DFT results

formula; space group; theory; HSE06 birefringence; refractive index n (HSE06); experimental value
K2ZnN12; P-4, No. 81; HSE06, on the structure from r2SCAN, of the electrons alone, at long wavelengths; 0.154; 1.427; -
α-TeO2; -; HSE06, on the structure from r2SCAN, of the electrons alone, at long wavelengths; 0.129; 2.173; size of the birefringence 0.16 (paratellurite, single crystal, at 589 nm), refractive index 2.26 (at 633 nm)
NaTaB2O6; R-3c, No. 167; HSE06, on the structure from r2SCAN, of the electrons alone, at long wavelengths; 0.242; 1.759; -
ZnC4O4; I-4, No. 82; HSE06, on the structure from r2SCAN, of the electrons alone, at long wavelengths; 0.486; 1.768; -
CdK2F4; I4/mmm, No. 139; HSE06, on the structure from r2SCAN, of the electrons alone, at long wavelengths; 0.001; 1.411; -
Na2BrO3Cl; Pm, No. 6; HSE06, on the structure from r2SCAN, of the electrons alone, at long wavelengths; 0.277; 1.578; -
Sr(SCN)2; P-4m2; HSE06, on the structure from r2SCAN, of the electrons alone, at long wavelengths; 0.400; 1.735; -
K2TiB2O6; R-3m, No. 166; HSE06, on the structure from r2SCAN, of the electrons alone, at long wavelengths; 0.232; 1.817; -
TaBiOF6; P2_1/m, No. 11; HSE06, on the structure from r2SCAN, of the electrons alone, at long wavelengths; 0.293; 1.716; -
ZnAu2Cl4; P42/nnm; HSE06, on the structure from r2SCAN+rVV10, of the electrons alone, at long wavelengths; 0.249; 1.912; -
NaLiZn2Sb2; P-4m2; HSE06, on the structure from r2SCAN+rVV10, of the electrons alone, at long wavelengths; 0.004; 3.682; -
ZnBeLi2Sb2; P-4m2, No. 115; HSE06, on the structure from r2SCAN+rVV10, of the electrons alone, at long wavelengths; 0.010; 3.509; -
WTiB2O8; I-4m2, No. 119; HSE06, on the structure from r2SCAN, of the electrons alone, at long wavelengths; 0.004; 2.317; -